First-principles data

formula & symmetry & system & method & remark & result \\
\hline
Fe$_2$CoPtB$_2$ (iron cobalt platinum boride) & #42 & - & DFT (r2SCAN) & - & density of states within about 0.2 eV of the Fermi level 0.449 states/eV per atom; spin polarisation near the Fermi level -53.37 %; largest spin moment on one atom 2.627 μB \\
Sc3ZnAl3Ge2 & P-62m & (10-10) surface, 17.6 Å film & DFT-PBEsol & - & density of states within about 0.2 eV of the Fermi level 0.465 states/eV per atom \\
Ba-Ni-Cu compound BaNiCu$_2$ & #160 & (11-20) surface plane, d$_{slab}$ = 8.3 Å & DFT-PBEsol & - & density of states within about 0.2 eV of the Fermi level 0.537 states/eV per atom \\
CaInAs & P4/nmm & (100) surface, 12.5 Å film & hybrid DFT (HSE06) & - & density of states within about 0.2 eV of the Fermi level 0.249 states/eV per atom \\
D019 Fe3Ge & P63/mmc & (10-11) surface, 15.1 Å film & WC & - & density of states within about 0.2 eV of the Fermi level 0.882 states/eV per atom; spin polarisation near the Fermi level -15.22 %; largest spin moment on one atom 2.343 μB \\
Sr2Ag & C2/m & (010) surface, 8.6 Å film & DFT-PBEsol & - & density of states within about 0.2 eV of the Fermi level 0.804 states/eV per atom \\
SrHfIr2Al & I-4m2 & - & DFT-PBEsol & - & density of states within about 0.2 eV of the Fermi level 0.490 states/eV per atom; shear modulus (Hill average) 40.81 GPa; Young's modulus (Hill average) 110.4 GPa; elastic constant C11 161.6 GPa; elastic constant C12 98.07 GPa; elastic constant C13 103.9 GPa \\
WIr2Al & - & (110) film, about 10 Å thick & optPBE-vdW & - & density of states within about 0.2 eV of the Fermi level 0.669 states/eV per atom \\
Zr-Ir-Pd-Al compound Zr$_3$Ir$_2$PdAl$_3$ & #189 & (10-10) surface plane, d$_{slab}$ = 12.3 Å & hybrid DFT (HSE06) & - & density of states within about 0.2 eV of the Fermi level 0.511 states/eV per atom \\
Pd-Cu compound Pd$_8$Cu & - & (110) surface slab, thickness ≈ 12 Å, indexed as {100} in the underlying cubic cell, Au substituted for the outermost Pd & DFT-PBEsol & - & density of states within about 0.2 eV of the Fermi level 1.116 states/eV per atom \\
Mg-Au-Sn compound Mg$_2$AuSn & #123 & (110) surface plane, d$_{slab}$ = 9.2 Å & HSE03+SOC & doubtful & density of states within about 0.2 eV of the Fermi level 0.339 states/eV per atom \\
AlSnS$_2$ (aluminum tin sulfide) & #166 & (11-20) surface plane, d$_{slab}$ = 8.6 Å & DFT (r2SCAN) & - & density of states within about 0.2 eV of the Fermi level 0.222 states/eV per atom \\
Y$_2$GaTe (yttrium gallium telluride) & #63 & - & r2SCAN+SOC & - & density of states within about 0.2 eV of the Fermi level 0.599 states/eV per atom \\
Ti$_6$In$_2$O (titanium indium oxide) & #164 & (10-10) surface plane, d$_{slab}$ = 15.2 Å & DFT (LDA) & - & density of states within about 0.2 eV of the Fermi level 1.268 states/eV per atom \\
Mg-Eu compound Mg$_2$Eu & - & (10-10) surface slab, about 11 Å thick, with yttrium in place of the outermost europium & hybrid DFT (HSE06) & - & density of states within about 0.2 eV of the Fermi level 0.702 states/eV per atom; spin polarisation near the Fermi level 8.54 %; largest spin moment on one atom 7.147 μB \\
Ta-Pd compound TaPd & #123 & (101) surface plane, d$_{slab}$ = 11.5 Å & DFT-PBEsol & - & density of states within about 0.2 eV of the Fermi level 0.976 states/eV per atom \\
Ca-Ru-Zn compound Ca$_2$RuZn$_6$ & #164 & (0001) surface plane, d$_{slab}$ = 11.6 Å & hybrid DFT (HSE06) & - & density of states within about 0.2 eV of the Fermi level 0.422 states/eV per atom \\
Au4InGa2 & - & (10-11) film, about 11 Å thick (on the ordered crystal's own axes), with Al for the outermost Ga & DFT (r2SCAN) & - & density of states within about 0.2 eV of the Fermi level 0.324 states/eV per atom \\
Mg-Y-Pt-Al compound MgYPt$_4$Al$_2$ & #166 & (11-20) surface plane, d$_{slab}$ = 4.3 Å & r2SCAN+D3(BJ)-ATM & doubtful & density of states within about 0.2 eV of the Fermi level 0.362 states/eV per atom \\
RuIrO$_4$ (ruthenium iridium oxide) & #109 & (110) surface plane, d$_{slab}$ = 4.5 Å & optB86b-vdW & - & density of states within about 0.2 eV of the Fermi level 0.883 states/eV per atom \\
Pt-In compound Pt$_5$In & - & (010) surface slab, thickness ≈ 8 Å, indexed as {110} in the underlying cubic cell, Rh substituted for the outermost Pt & DFT-PBEsol & - & density of states within about 0.2 eV of the Fermi level 1.539 states/eV per atom; spin polarisation near the Fermi level -1.03 %; largest spin moment on one atom 0.081 μB \\
ordered Zr$_{0.8}$Ti$_{0.2}$C & #139 & - & HISS & - & density of states within about 0.2 eV of the Fermi level 0.080 states/eV per atom \\
Nb-Fe-Ga compound Nb$_2$FeGa$_3$ & #194 & (10-10) surface plane, d$_{slab}$ = 13.1 Å & HISS & - & density of states within about 0.2 eV of the Fermi level 0.281 states/eV per atom; spin polarisation near the Fermi level 2.30 %; largest spin moment on one atom 2.899 μB \\
Ge2SnTe4 & C2/m & (110) surface, 3.9 Å film & DFT (r2SCAN) & doubtful & density of states within about 0.2 eV of the Fermi level 0.493 states/eV per atom \\
Sr$_3$InAlSi$_2$ (strontium indium aluminum silicide) & #44 & (010) surface plane, d$_{slab}$ = 11.9 Å & hybrid DFT (HSE06) & - & density of states within about 0.2 eV of the Fermi level 0.345 states/eV per atom \\
V2ZnN & P63/mmc & (10-10) surface, 9.9 Å film & AM05 & - & density of states within about 0.2 eV of the Fermi level 0.610 states/eV per atom \\
Ni-Al compound Ni$_3$Al$_2$ & #43 & (100) surface plane, d$_{slab}$ = 6.3 Å & SOGGA & - & density of states within about 0.2 eV of the Fermi level 0.670 states/eV per atom \\
Ta$_2$NiGe (tantalum nickel germanide) & #11 & (001) surface plane, d$_{slab}$ = 13.1 Å & r2SCAN+rVV10 & - & density of states within about 0.2 eV of the Fermi level 0.677 states/eV per atom \\
MnAu2Ag & I-4m2 & - & TASK & - & density of states within about 0.2 eV of the Fermi level 0.309 states/eV per atom; mean Fermi velocity 10.28 10⁵ m/s; spin polarisation near the Fermi level -20.78 %; largest spin moment on one atom 4.407 μB \\
Sc$_3$GeN & #127 & - & N12 & - & density of states within about 0.2 eV of the Fermi level 0.867 states/eV per atom \\
Pd-Au-Bi compound Pd$_2$AuBi & - & (110) surface slab, about 9 Å thick, with silver in place of the outermost gold & HSE12s & doubtful & density of states within about 0.2 eV of the Fermi level 0.371 states/eV per atom \\
Au-Al compound Au$_2$Al & #141 & (001) surface plane, d$_{slab}$ = 17.1 Å & DFT (r2SCAN) & - & density of states within about 0.2 eV of the Fermi level 0.273 states/eV per atom \\